Computed values

Calculations on a F substitutional on As (F_As) in cubic boron arsenide (F-43m, #216) (off-site F, q = -1, total spin moment 1 μB) with r2SCAN + T-matrix (remark: not checked against measurements; leaves out scattering by the defect's spin or reorientation) yield a f_res,min from the phonon scattering phase shifts, sharp or broad resonance of 3.6 THz. Calculations on substitutional Rh (Rh_Si) in c-silicon (q = -1) with r2SCAN + T-matrix (remark: not checked against measurements; rough, as its electronic state depends on the k-points; its structure depends on the supercell's size) yield a f_res,min from the phonon scattering phase shifts, sharp or broad resonance of 1.9 THz. Calculations on a Cl substitutional on P (Cl_P) in cubic indium phosphide (F-43m, #216) (charge q = 0, off-site relaxation of Cl, quasi-interstitial beside the vacant site) with PBEsol (partly with r2SCAN force constants) + T-matrix (remark: not checked against measurements; rough, as an atom is too loosely held to be harmonic) yield a f_res,min from the phonon scattering phase shifts, sharp or broad resonance of 1.0 THz. With PBEsol (partly with r2SCAN force constants) + T-matrix, we obtain for a Sr substitutional on Ga (Sr_Ga) in indium gallium zinc oxide (R3m, #160) (ordered structure, -1 charge state) (remark: not checked against measurements; the defect's scattering is probably a little low; a charged defect's resonance can depend on the cell's size; the real, disordered material conducts heat much less well) a f_res,min from the phonon scattering phase shifts, sharp or broad resonance of 2.0 THz. Calculations on a B substitutional on Al (B_Al) in B3 aluminum antimonide (charge-neutral) with PBEsol (partly with r2SCAN force constants) + T-matrix (remark: not checked against measurements) yield a f_res,min from the phonon scattering phase shifts, sharp or broad resonance of 2.9 THz. With HSE06 (partly with r2SCAN force constants) + T-matrix, we obtain for Na on Ga's site in beta-Ga2O3 (C2/m) (octahedral Ga site, charge -2) (remark: not checked against measurements; the defect's scattering is probably a little low; a charged defect's resonance can depend on the cell's size) a f_res,min from the phonon scattering phase shifts, sharp or broad resonance of 5.3 THz. With r2SCAN + T-matrix, we obtain for the F interstitial (F_i) in α-alumina (q = +1) (remark: not checked against measurements; the defect's scattering is probably a little low; a charged defect's resonance can depend on the cell's size) a f_res,min from the phonon scattering phase shifts, sharp or broad resonance of 4.1 THz. With PBEsol (partly with r2SCAN force constants) + T-matrix, we obtain for an Al substitutional on C (Al_C) in 4H-silicon carbide (4H host, defect with net charge -1 on the hexagonal carbon lattice site) (remark: not checked against measurements; the defect's scattering is probably a little low; a charged defect's resonance can depend on the cell's size; from a small supercell, whose images affect the defect strongly) a f_res,min from the phonon scattering phase shifts, sharp or broad resonance of 5.3 THz. Calculations on W on Ge's site in rutile GeO2 (P42/mnm) (charge +2) with HSE06 (partly with r2SCAN force constants) + T-matrix (remark: not checked against measurements; the defect's scattering is probably a little low; a charged defect's resonance can depend on the cell's size) yield a f_res,min from the phonon scattering phase shifts, sharp or broad resonance of 1.7 THz. With HSE06 (partly with r2SCAN force constants) + T-matrix, we obtain for the O interstitial (O_i) in β-silicon nitride (P63/m, #176) (q = -2) (remark: not checked against measurements; the defect's scattering is probably a little low; a charged defect's resonance can depend on the cell's size; this method makes the pure crystal's conductivity far too high) a f_res,min from the phonon scattering phase shifts, sharp or broad resonance of 6.3 THz. With PBEsol (partly with r2SCAN force constants) + T-matrix, we obtain for F on C's site in C (Fd-3m) (neutral, 1 unpaired electron) (remark: not checked against measurements; leaves out scattering by the defect's spin or reorientation; from a small supercell, whose images affect the defect strongly) a f_res,min from the phonon scattering phase shifts, sharp or broad resonance of 8.2 THz. With r2SCAN + T-matrix, we obtain for a Na substitutional on Ga (Na_Ga) in wurtzite gallium nitride (P63mc, #186) (defect charge +1, spin magnetic moment 3 μB) (remark: not checked against measurements; the defect's scattering is probably a little low; a charged defect's resonance can depend on the cell's size; leaves out scattering by the defect's spin or reorientation; the change in the bonds probably reaches beyond the atoms calculated; sensitive to a small gap between the defect's levels) a f_res,min from the phonon scattering phase shifts, sharp or broad resonance of 3.7 THz. Calculations on an As substitutional on N (As_N) in wurtzite aluminum nitride (defect charge +2, spin magnetic moment 2 μB) with r2SCAN + T-matrix (remark: not checked against measurements; the defect's scattering is probably a little low; a charged defect's resonance can depend on the cell's size; leaves out scattering by the defect's spin or reorientation; rough, as its electronic state depends on the k-points) yield a f_res,min from the phonon scattering phase shifts, sharp or broad resonance of 3.2 THz. Calculations on an Al substitutional on B (Al_B) in boron nitride (F-43m, #216) (charge-neutral) with r2SCAN + T-matrix (remark: not checked against measurements) yield a f_res,min from the phonon scattering phase shifts, sharp or broad resonance of 11 THz. With r2SCAN + T-matrix, we obtain for the As interstitial (As_i) in periclase (magnesium oxide) (q = -1) (remark: not checked against measurements; the defect's scattering is probably a little low; a charged defect's resonance can depend on the cell's size) a f_res,min from the phonon scattering phase shifts, sharp or broad resonance of 3.0 THz. With PBEsol (partly with r2SCAN force constants) + T-matrix, we obtain for Ge on Zn's site in zinc-blende ZnSe (F-43m) (neutral) (remark: not checked against measurements; from a small supercell, whose images affect the defect strongly) a f_res,min from the phonon scattering phase shifts, sharp or broad resonance of 1.1 THz.